Crystal  Space group  System  Theory  Remark  ²⁹Si a_iso [MHz]  A_dip(²⁹Si) (A∥ = A_iso + 2A_dip) [MHz]
diamond cubic silicon  Fd-3m  fluorine–carbon defect pair (F_{i}–C_{Si}), charge 0, spin 1/2, about Cs symmetry, nucleus: Si with 4 Si at 2.35 to 2.41 Å, 4.17 Å from the atom with the most spin, mean of 2 alike  PBEsol on HSE06 geometries  this charge is never the stable one; probably depends on the cell's size; the isotropic part lacks core polarization  -31.5  -0.20